{"formula": "amorphous SiO2 with a surface F coverage of 4.1 nm⁻²", "case": "etch step (*O)SiF3 + COF2(g) → *OCOF + SiF4(g) (COF2 breaking the last Si-O back bond; once the site has reacted with 1 HF), scission of the 1.61 Å bond at the Si with starting bonds Si-F 1.56, 1.57, 1.57 Å and Si-O 1.61 Å, in-plane cell area 1.45 nm²", "xc": "r²SCAN+rVV10", "remark": "one patch of a glass that a learned potential made; one site of one small amorphous model; the surface is metastable, as it has a lower form", "change in the cell's outward dipole (after the step, with any gaseous product gone, from the surface before the step) [e Å]": 0.20}
{"formula": "(2×1) Si(100) with one hydrogen atom chemisorbed on each atom of the surface dimers", "case": "etch step (*Si)2(*SiH)Si(CH3) + HF(g) → (*Si)2SiF(CH3) + *SiH2 (HF breaking the Si-Si dimer bond), cell area 1.18 nm²", "xc": "r²SCAN+rVV10", "change in the cell's outward dipole (at the transition state, from the surface before the step) [e Å]": -0.13, "Hirshfeld charge of the reacting F atom (at the transition state) [e]": -0.14, "Hirshfeld charge of the reacting H atom (at the transition state) [e]": 0.04, "change in the cell's outward dipole (with the products adsorbed, from the surface before the step) [e Å]": -0.06}
{"formula": "amorphous Si3N4 with surface concentrations [F] = 4.3 nm⁻² and [NH] = 4.3 nm⁻²", "case": "etch step F2(g) → F (on a further H) + F (on a further N), with the surface's N-H parted, which frees HF (the first reaction of F2 near the Si-N back bond of (*N)SiF3; once the site has reacted with 2 HF), at a site with one Si that starts bonded to F at 1.57, F at 1.58, F at 1.58 and N at 1.67 Å, 1.16 nm² cell", "xc": "r²SCAN+rVV10", "remark": "its edge-sharing tetrahedra may be unusually reactive; one patch of a glass that a learned potential made; one site of one small amorphous model; the surface is metastable, as it has a lower form", "change in the cell's outward dipole (with the products adsorbed, from the surface before the step) [e Å]": -0.35}